DFT results

Calculations on Li2Mg3Si2 in P2/m, No. 10 with r²SCAN yield a K_0 of 51 GPa.

Calculations on TiV2Mo3B4 in Amm2 with r²SCAN yield a K_0 of 285 GPa.

Calculations on Ag2CdSiTe3Se in P1, No. 1 with r²SCAN yield a K_0 of 44 GPa.

Calculations on Sc6Zr2N in C2/c, No. 15 with r²SCAN yield a K_0 of 75 GPa.

With r²SCAN, we obtain for TiTa3N4 in Pm-3m a K_0 of 341 GPa.

With r²SCAN, we obtain for CaY2S4 in Pnma, No. 62 a K_0 of 61 GPa.

Calculations on SmAuCd in P-62m, No. 189 with r²SCAN yield a K_0 of 84 GPa.

With r²SCAN, we obtain for Y2Ni3IrGe4 in P4mm, No. 99 a K_0 of 141 GPa.